{"compound": "hafnium hydride HfH2", "space_group": "I4/mmm", "system": "constrained to the TiH2 lattice", "method": "WC", "density of states within about 0.2 eV of the Fermi level [states/eV per atom]": 0.200}
{"compound": "ordered Hf0.2Zr0.4Ti0.4N", "space_group": "Immm", "system": "(001) biaxial strain, ε_∥ = +1%, ε_⊥ = 0", "method": "GGA-PBEsol", "density of states within about 0.2 eV of the Fermi level [states/eV per atom]": 0.392, "energy relative to the unstrained cell [meV/atom]": 4.331, "mean in-plane stress, positive in tension [GPa]": 6.335}
{"compound": "copper bismuth antimonide Cu2BiSb", "space_group": "P-6m2", "system": "(0001) biaxial strain, ε = -3%", "method": "r²SCAN", "density of states within about 0.2 eV of the Fermi level [states/eV per atom]": 0.393, "mean Fermi velocity [10⁵ m/s]": 8.499}
{"compound": "hafnium zirconium selenide HfZr2Se6", "space_group": "Immm", "method": "LDA", "remark": "doubtful", "density of states within about 0.2 eV of the Fermi level [states/eV per atom]": 0.390}
{"compound": "fcc Ir", "space_group": "Fm-3m", "experimental value": "shear modulus 214 GPa, Young's modulus 515 GPa (fcc), C11 580 GPa (single crystal, 300 K), C12 242 GPa (single crystal, 300 K)", "method": "GGA-PBE", "density of states within about 0.2 eV of the Fermi level [states/eV per atom]": 0.949, "mean Fermi velocity [10⁵ m/s]": 7.722, "shear modulus (Hill average) [GPa]": 222.2, "Young's modulus (Hill average) [GPa]": 550.2, "elastic constant C11 [GPa]": 585.6, "elastic constant C12 [GPa]": 232.7}
{"compound": "Li-Ni-Cu-Sn compound LiNi3Cu3Sn", "space_group": "Amm2", "system": "(100) biaxial strain, ε_∥ = -2.4%, ε_⊥ = 0", "method": "r²SCAN", "density of states within about 0.2 eV of the Fermi level [states/eV per atom]": 0.436, "energy relative to the unstrained cell [meV/atom]": 16.19, "mean in-plane stress, positive in tension [GPa]": -9.240}
{"compound": "FeCoB2", "space_group": "P21/m", "system": "-1.2% biaxial strain in the (010) plane", "method": "GGA-PBEsol", "remark": "doubtful: the average over energy may be far from the value at the Fermi level itself, and can even change the other way", "density of states within about 0.2 eV of the Fermi level [states/eV per atom]": 0.489}
{"compound": "zirconium tin telluride ZrSn2Te6", "system": "sheet", "method": "WC", "density of states within about 0.2 eV of the Fermi level [states/eV per atom]": 0.328}
{"compound": "Si2CGe", "space_group": "P3m1", "system": "under uniaxial strain of -3.6% in the [0001] direction", "method": "LAK", "density of states within about 0.2 eV of the Fermi level [states/eV per atom]": 0.101, "energy relative to the unstrained cell [meV/atom]": 21.74, "uniaxial stress, positive in tension [GPa]": -12.21}
{"compound": "L11 NiCu", "space_group": "R-3m", "method": "AM05", "remark": "doubtful", "density of states within about 0.2 eV of the Fermi level [states/eV per atom]": 0.914, "spin polarisation near the Fermi level [%]": -25.51}
{"compound": "nickel cobalt silicide NiCoSi2", "space_group": "P4/mmm", "system": "constrained to the RuCoSi2 lattice", "method": "GGA-PBE", "density of states within about 0.2 eV of the Fermi level [states/eV per atom]": 0.651, "mean Fermi velocity [10⁵ m/s]": 3.813}
{"compound": "lanthanum nickel zinc antimonide La2NiZnSb4", "space_group": "P-4m2", "method": "GGA-PBE", "density of states within about 0.2 eV of the Fermi level [states/eV per atom]": 0.346}
{"compound": "NiTe", "system": "sheet, on the lattice of CuTe", "method": "GGA-PBEsol", "remark": "doubtful", "density of states within about 0.2 eV of the Fermi level [states/eV per atom]": 0.991}
{"compound": "body-centered tetragonal Sn", "space_group": "I4/mmm", "method": "LDA", "density of states within about 0.2 eV of the Fermi level [states/eV per atom]": 0.545, "mean Fermi velocity [10⁵ m/s]": 14.90}
{"compound": "calcium mercury germanide Ca2Hg3Ge", "space_group": "R-3m", "system": "under uniaxial strain of +2% in the [11-20] direction", "method": "GGA-PBEsol", "density of states within about 0.2 eV of the Fermi level [states/eV per atom]": 0.466, "energy relative to the unstrained cell [meV/atom]": 3.113, "uniaxial stress, positive in tension [GPa]": 1.892}
{"compound": "manganese selenide MnSe", "space_group": "P6_3/mmc", "method": "r²SCAN", "remark": "not the ground state; doubtful", "density of states within about 0.2 eV of the Fermi level [states/eV per atom]": 0.477, "mean Fermi velocity [10⁵ m/s]": 4.811}